DFT results

compound, space group, method, elastic Debye temperature [K]
YPdSi2, R-3m, DFT (PBEsol), 352.5
HfSn3Zr4O2, Fmmm, DFT (PBEsol), 316.6
InBP2, Pmc21, PET-OMAD-S (machine-learned potential), 447.5
GeSi5, P2/m, PET-OMAD-S (machine-learned potential), 497.0
Rb2ZnCl4, I4/mmm, DFT (PBEsol), 189.9
AgCuZnSiTe4, I-4, HSE03+SOC, 209.9
Cu2CdPbSTe3, Cm, DFT (PBEsol), 174.4
NaRb2TeF, P4/mmm, DFT (PBEsol), 191.7